When the reaction Hf(MeCp)2(NH2)* → Hf(MeCp)2(NH)* + H* on Hf/N-terminated HfN(100) is calculated with harmonic transition-state theory on r²SCAN+rVV10//rev-vdW-DF2 (remark: the same calculation in rev-vdW-DF2 missed its lab check on barriers), the log10(k1/s⁻¹), forward step, T = 200 °C is 0.4, the log10(k1/s⁻¹), forward step, T = 300 °C is 2.7 and the log10(k1/s⁻¹), forward step, T = 400 °C is 4.3.
When Pt(cyclo-C(CH2)CHCHCHCH)(CH3)3* → Pt(CH3)3* + cyclo-C(CH2)CHCHCHCH* on Pt(111) is calculated with harmonic transition-state theory on RPBE//rev-vdW-DF2 (remark: an adsorbate's ring lies on the surface, and has nearly left its metal), the log10(k1/s⁻¹), forward step, T = 200 °C is 12.9, the log10(k1/s⁻¹), forward step, T = 300 °C is 12.8 and the log10(k1/s⁻¹), forward step, T = 400 °C is 12.8.
When ZrF4* + SiCl3* → ZrF3* + SiCl3F* on Si-terminated ZrSi2(021), indexed in the c < a < b setting is calculated with harmonic transition-state theory on r²SCAN+rVV10//rev-vdW-DF2 (remark: the same calculation in rev-vdW-DF2 missed its lab check on barriers; further bonds break past the saddle), the common logarithm of the rate constant of the forward reaction in s⁻¹ per site, at 200 °C and unit coverages is -0.1, the common logarithm of the rate constant of the forward reaction in s⁻¹ per site, at 300 °C and unit coverages is 2.3, the common logarithm of the rate constant of the forward reaction in s⁻¹ per site, at 400 °C and unit coverages is 3.9 and the base-10 logarithm of the per-site reverse rate constant in s⁻¹ at 300 °C and unit coverages is 9.2.
We ran harmonic transition-state theory on r²SCAN+rVV10//rev-vdW-DF2 on the reaction Ru(CH2CHCHCH2)(PhEt)* → Ru(CH2CHCHCH2)* + PhEt* on Ru(0001) (PhEt: ethylbenzene) (remark: the same calculation in rev-vdW-DF2 missed its lab check on barriers; a bond is so stretched that an adsorbate may be little more than its pieces) and found that its log10(k1/s⁻¹), forward step, T = 200 °C is 10.3, its log10(k1/s⁻¹), forward step, T = 300 °C is 10.7 and its log10(k1/s⁻¹), forward step, T = 400 °C is 10.9.
When the reaction CoO(Cp)* → Co(Cp)* + O* on Co(0001) is calculated with harmonic transition-state theory on r²SCAN+rVV10//rev-vdW-DF2 (remark: the same calculation in rev-vdW-DF2 missed its lab check on barriers; its magnetic state may differ from rev-vdW-DF2's), the log10(k1/s⁻¹), forward step, T = 200 °C is 7.3, the log10(k1/s⁻¹), forward step, T = 300 °C is 8.3, the log10(k1/s⁻¹), forward step, T = 400 °C is 9.1 and the base-10 logarithm of the per-site reverse rate constant in s⁻¹ at 300 °C and unit coverages is 8.4.
We ran harmonic transition-state theory on rev-vdW-DF2 on the RuHCl(CO)3* + H* → RuCl(CO)3* + H2* step on the (110) surface of RuAl with mixed Al/Ru termination (remark: this method missed its lab check on barriers; only an estimate, as no saddle converged) and found that its common logarithm of the rate constant of the forward reaction in s⁻¹ per site, at 200 °C and unit coverages is 0.5, its common logarithm of the rate constant of the forward reaction in s⁻¹ per site, at 300 °C and unit coverages is 3.0, its common logarithm of the rate constant of the forward reaction in s⁻¹ per site, at 400 °C and unit coverages is 4.8 and its base-10 logarithm of the per-site reverse rate constant in s⁻¹ at 300 °C and unit coverages is 1.9.
When the carbon-depositing step CNH2* → NH2* + C* on mixed silicon/titanium-terminated Ti5Si3(0001) is calculated with harmonic transition-state theory on optB88-vdW//rev-vdW-DF2 (remark: the same calculation in rev-vdW-DF2 missed its lab check on barriers; the program warned about an electronic state; a lower path, on which other bonds change too, may exist), the log10(k1/s⁻¹), forward step, T = 200 °C is 2.0, the log10(k1/s⁻¹), forward step, T = 300 °C is 4.0 and the log10(k1/s⁻¹), forward step, T = 400 °C is 5.5.
We ran harmonic transition-state theory on optB88-vdW//rev-vdW-DF2 on the reaction TiCpCl3* → TiCl3* + (Cp)* on Al-terminated Al3Ti(110) precovered with 7.1 CH3 per nm² (1.4 nm² cell) (remark: the same calculation in rev-vdW-DF2 missed its lab check on clean surfaces' barriers; an adsorbed state may be short-lived; the layer has a lower arrangement that the search missed; the program warned about an electronic state; the layer rearranges into a lower form than its reference; the search may have missed a lower arrangement of the layer; the layer is metastable; only an estimate, as no saddle converged; may be too fast, as any rise to the separated fragments isn't counted) and found that its log10(k1/s⁻¹), forward step, T = 200 °C is -25.9, its log10(k1/s⁻¹), forward step, T = 300 °C is -19.1 and its log10(k1/s⁻¹), forward step, T = 400 °C is -14.2.
When the reaction cyclo[C(CH3)N(CH3)SiH2N(CH3)]* → SiH2N(C(CH3)(NCH3))(CH3)* on Ni/Si-terminated NiSi(010) (axes b < a < c) is calculated with harmonic transition-state theory on RPBE//rev-vdW-DF2, the log10(k1/s⁻¹), forward step, T = 200 °C is 8.9, the log10(k1/s⁻¹), forward step, T = 300 °C is 9.7, the log10(k1/s⁻¹), forward step, T = 400 °C is 10.3 and the log10(k_rev/s⁻¹) at 300 °C is 9.1.
When the reaction chd* → cyclo[CH2CHCHCHCHCH]* + H* on Mo/Si-terminated tetragonal MoSi2(110) (chd: 1,3-cyclohexadiene) is calculated with harmonic transition-state theory on optB88-vdW//rev-vdW-DF2 (remark: the same calculation in rev-vdW-DF2 missed its lab check on barriers; the barrier may be too low, as DFT didn't follow the whole path), the log10(k1/s⁻¹), forward step, T = 200 °C is 3.8, the log10(k1/s⁻¹), forward step, T = 300 °C is 5.4, the log10(k1/s⁻¹), forward step, T = 400 °C is 6.6, the base-10 logarithm of the per-site reverse rate constant in s⁻¹ at 300 °C and unit coverages is 7.1 and the log10 of the fraction of gas-phase collisions with the surface that lead to reaction at 300 °C is 0.0.
We ran harmonic transition-state theory on rev-vdW-DF2 on CH4* → CH3* + H* on Co/Si-terminated CoSi(100) with 6.8 CH3 per nm² already adsorbed (1.17 nm² cell) (remark: this method missed its lab check on clean surfaces' barriers) and found that its log10(k1/s⁻¹), forward step, T = 200 °C is 0.2, its log10(k1/s⁻¹), forward step, T = 300 °C is 1.9, its log10(k1/s⁻¹), forward step, T = 400 °C is 3.2 and its log10 of the probability of reaction per impinging gas molecule at 300 °C, provided the layer does not block it is -9.9.
We ran harmonic transition-state theory on RPBE//rev-vdW-DF2 on the reaction Sc(N(CH3)2)3* → Sc(CH3NCH2)(N(CH3)2)2* + H* on Al/Sc-terminated Al3Sc(111) precovered with 3.4 CH3CH(CH2)CH3 per nm² (2.03 nm² cell) (remark: may be too fast, as any rise to the separated fragments isn't counted; the reactant is unbound in this method, so this means little) and found that its log10(k1/s⁻¹), forward step, T = 200 °C is -36.5, its log10(k1/s⁻¹), forward step, T = 300 °C is -28.5 and its log10(k1/s⁻¹), forward step, T = 400 °C is -22.8.
When the dissociation of adsorbed N2H4 into 2 adsorbed NH2 on Rh(111) at a Cp precoverage of 1.3 nm⁻² (1.57 nm² cell) is calculated with harmonic transition-state theory on optB88-vdW//rev-vdW-DF2 (remark: the same calculation in rev-vdW-DF2 missed its lab check on clean surfaces' barriers), the log10(k1/s⁻¹), forward step, T = 200 °C is 11.0, the log10(k1/s⁻¹), forward step, T = 300 °C is 11.4, the log10(k1/s⁻¹), forward step, T = 400 °C is 11.7 and the base-10 logarithm of the per-site reverse rate constant in s⁻¹ at 300 °C and unit coverages is -1.6.
When the reaction CoCp(CO)2* → CoCp(CO)* + CO* on Co/Si-terminated CoSi2(110) is calculated with harmonic transition-state theory on rev-vdW-DF2 (remark: this method missed its lab check on barriers; it probably has a faster way to split), the log10(k1/s⁻¹), forward step, T = 200 °C is 9.1, the log10(k1/s⁻¹), forward step, T = 300 °C is 9.8, the log10(k1/s⁻¹), forward step, T = 400 °C is 10.3, the base-10 logarithm of the per-site reverse rate constant in s⁻¹ at 300 °C and unit coverages is -1.2 and the log10 of the fraction of gas-phase collisions with the surface that lead to reaction at 300 °C is 0.0.
We ran harmonic transition-state theory on RPBE//rev-vdW-DF2 on SiH3N(CH3)2* → SiH2N(CH3)2* + H* on the Si-terminated NbSi2(10-12) surface with 7.8 CH3/nm² preadsorbed (1.53 nm² cell) (remark: the surface itself rearranges; may include a further rebuilding of the surface; getting through the layer probably has a higher barrier; may be too fast, as any rise to the separated fragments isn't counted) and found that its log10(k1/s⁻¹), forward step, T = 200 °C is -2.8, its log10(k1/s⁻¹), forward step, T = 300 °C is -0.4, its log10(k1/s⁻¹), forward step, T = 400 °C is 1.2 and its log10 of the probability of reaction per impinging gas molecule at 300 °C, provided the layer does not block it is -18.0.
We ran harmonic transition-state theory on r²SCAN+rVV10//rev-vdW-DF2 on the reaction Al(C2H5)(Cp)* → Al(C2H5)* + (Cp)* on Al-terminated Ni2Al3(10-11) (remark: the same calculation in rev-vdW-DF2 missed its lab check on barriers; an adsorbate's ring lies on the surface, and has nearly left its metal; the saddle has no imaginary mode on a rigid slab) and found that its log10(k1/s⁻¹), forward step, T = 200 °C is 11.8, its log10(k1/s⁻¹), forward step, T = 300 °C is 11.9 and its log10(k1/s⁻¹), forward step, T = 400 °C is 12.0.
When the reaction Zr(cyclo[C(CH3)CHCCHCH])(CH3O)(MeCp)(CH3)* → Zr(CH3O)(MeCp)(CH3)* + cyclo[C(CH3)CHCCHCH]* on Al-terminated D023-ZrAl3(110) is calculated with harmonic transition-state theory on RPBE//rev-vdW-DF2, the log10(k1/s⁻¹), forward step, T = 200 °C is 6.9, the log10(k1/s⁻¹), forward step, T = 300 °C is 8.1, the log10(k1/s⁻¹), forward step, T = 400 °C is 9.1 and the base-10 logarithm of the per-site reverse rate constant in s⁻¹ at 300 °C and unit coverages is 7.2.
We ran harmonic transition-state theory on rev-vdW-DF2 on the reaction Al(C2H5)(EtCp)* → Al(EtCp)* + C2H5* on Al-terminated NiAl(100) (remark: this method missed its lab check on barriers; an adsorbate's ring lies on the surface, and has nearly left its metal; the saddle is mainly another motion than the bond's breaking) and found that its log10(k1/s⁻¹), forward step, T = 200 °C is 6.3, its log10(k1/s⁻¹), forward step, T = 300 °C is 7.3, its log10(k1/s⁻¹), forward step, T = 400 °C is 8.0 and its base-10 logarithm of the per-site reverse rate constant in s⁻¹ at 300 °C and unit coverages is 3.9.
We ran harmonic transition-state theory on RPBE//rev-vdW-DF2 on the elementary step NH3(ads) + O(ads) → NH2(ads) + OH(ads) on η2-CuAl(001) (Al/Cu termination, axes b < c < a) (remark: a lower minimum lies just before the saddle) and found that its common logarithm of the rate constant of the forward reaction in s⁻¹ per site, at 200 °C and unit coverages is 12.7, its common logarithm of the rate constant of the forward reaction in s⁻¹ per site, at 300 °C and unit coverages is 12.5 and its common logarithm of the rate constant of the forward reaction in s⁻¹ per site, at 400 °C and unit coverages is 12.4.
When the reaction SiH4* → SiH3* + H* on Ni-terminated δ-Ni2Si(100) (axes b < a < c) precovered with 5.7 CO per nm² (1.05 nm² cell) is calculated with harmonic transition-state theory on rev-vdW-DF2 (remark: this method missed its lab check on clean surfaces' barriers; the layer rearranges into a higher form than its reference, and a lower one may exist; it may split as it lands; no saddle was found on the path), the log10(k1/s⁻¹), forward step, T = 200 °C is 12.7, the log10(k1/s⁻¹), forward step, T = 300 °C is 12.8 and the log10(k1/s⁻¹), forward step, T = 400 °C is 12.9.
When the reaction MoF5* + Si* → MoF4* + SiF* on Si-terminated Mo5Si3(110) is calculated with harmonic transition-state theory on rev-vdW-DF2 (remark: this method missed its lab check on barriers; a much lower path may exist), the common logarithm of the rate constant of the forward reaction in s⁻¹ per site, at 200 °C and unit coverages is 0.2, the common logarithm of the rate constant of the forward reaction in s⁻¹ per site, at 300 °C and unit coverages is 2.6, the common logarithm of the rate constant of the forward reaction in s⁻¹ per site, at 400 °C and unit coverages is 4.2 and the base-10 logarithm of the per-site reverse rate constant in s⁻¹ at 300 °C and unit coverages is -4.0.
We ran harmonic transition-state theory on rev-vdW-DF2 on the reaction MoO2Cl2* → MoO2Cl* + Cl* on Mo(321) precovered with 7.2 Cl per nm² (1.11 nm² cell) (remark: this method missed its lab check on clean surfaces' barriers; the layer rearranges into a higher form than its reference, and a lower one may exist; the saddle is mainly another motion than the bond's breaking; may be too fast, as any rise to the separated fragments isn't counted) and found that its log10(k1/s⁻¹), forward step, T = 200 °C is 7.4, its log10(k1/s⁻¹), forward step, T = 300 °C is 8.4, its log10(k1/s⁻¹), forward step, T = 400 °C is 9.1 and its log10 of the probability of reaction per impinging gas molecule at 300 °C, provided the layer does not block it is 0.0.
When the reaction TiCpCl3* → TiCpCl2* + Cl* on Al-terminated γ-TiAl(110) precovered with 5.8 C2H5 per nm² (1.37 nm² cell) is calculated with harmonic transition-state theory on RPBE//rev-vdW-DF2 (remark: the surface itself rearranges; the layer rearranges into a higher form than its reference, and a lower one may exist; may include a further rebuilding of the surface; a lower path, on which other bonds change too, may exist; may be too fast, as any rise to the separated fragments isn't counted; the reactant is unbound in this method, so this means little), the log10(k1/s⁻¹), forward step, T = 200 °C is -9.5, the log10(k1/s⁻¹), forward step, T = 300 °C is -5.5 and the log10(k1/s⁻¹), forward step, T = 400 °C is -2.7.
We ran harmonic transition-state theory on rev-vdW-DF2 on the reaction Cu(hfac)(vtms)* → Cu(CF3C(O)CC(CF3)O)(vtms)* + H* on Al/Cu-terminated θ-CuAl2(101) (hfac: hexafluoroacetylacetonate, vtms: vinyltrimethylsilane, SiC5H12) (remark: this method missed its lab check on barriers; a much lower path may exist) and found that its log10(k1/s⁻¹), forward step, T = 200 °C is -3.7, its log10(k1/s⁻¹), forward step, T = 300 °C is -0.7, its log10(k1/s⁻¹), forward step, T = 400 °C is 1.4 and its log10 of the fraction of gas-phase collisions with the surface that lead to reaction at 300 °C is -0.6.